RbCrVCl6 (P-31m, #162); v2-sregTM; net magnetic moment μ: 0.7 μB per atom
HgAs2 (Pna21); MACE-MPA-0 (machine-learned potential); V/N: 29 Å^3/atom
FePt6Ni (P4/mmm, #123), (001)-plane biaxial strain: +3%; DFT-PBEsol; density of electronic states g(E) within roughly 0.4 eV on either side of the Fermi level: 1.278 states/eV per atom; electron spin polarization in an energy window around EF: -16.56 %; maximum local spin moment: 3.196 Bohr magnetons; total energy per atom referenced to zero strain: 20.68 meV/atom; half-trace of the in-plane stress tensor (compression negative): 7.145 GPa
MoCrW (P-4m2, #115), cell parameters taken from TaCrW; DFT-r2SCAN; average distance from each atom to its closest neighbor: 2.567 Å; average distance from the Mo site to its 16 nearest neighbors: 3.017 Å
Sr2Ti2SnO8 (C2/m, #12); DFT-r2SCAN (remark: doubtful); average electron effective mass: 2.46 m_e
NiNb2S4Se2 (C2/m), +1.2% shear strain between [001] and [010]; HSE06+D3(BJ); computed E_gap: 0.0 eV
Ti2VNi3 (R-3m, #166), -1% uniaxial deformation along [1-100]; DFT-r2SCAN; average transverse strain: 0.268 %
AuO (P2_1/c, #14); WC; computed E_gap: 0.1 eV
FePt5Zn4 (P4/mmm, #123); MACE-MPA-0 (machine-learned potential); V/N: 14 Å^3/atom
C14H4S12 (P-1), -2% biaxial strain in the (001) plane; HSE06+D3(BJ); computed direct band gap: 2.016 eV
magnesium titanium trioxide (R32, #155), R32 ordering, 12% unlike pairs; SCAN+rVV10; average electron effective mass: 3.49 m_e
ZrTi3B2 (P1), P1 order with 46% unlike pairs; PET-OMat-S (machine-learned potential); VRH shear modulus G: 74.31 GPa; Young's modulus (Voigt–Reuss–Hill average): 188.1 GPa; max. Γ phonon freq. (computed cell): 726.1 cm⁻¹; ΔE relative to the Cm configuration: -3.788 meV/atom; νH: 0.266; aggregate compressional wave velocity VP: 6.798 km s⁻¹
lapieite (CuNiSbS3); SG4; computed direct band gap: 0.296 eV
BaAg2SiSe4 (I-42m); PET-MAD-S 1.6 (machine-learned potential) (remark: without LO-TO splitting); maximum zone-center phonon frequency (no LO-TO splitting): 399 cm⁻¹
HgMgTe2 (R3m, #160); DFT-PBEsol (remark: without LO-TO splitting); maximum zone-center phonon frequency (no LO-TO splitting): 243 cm⁻¹
ScCd2Zn (Fm-3m, #225); PET-MAD-S 1.6 (machine-learned potential); aggregate compressional wave velocity VP: 3.757 km s⁻¹; speed of sound (shear waves, polycrystal): 1.692 km s⁻¹; θD^el: 213.0 K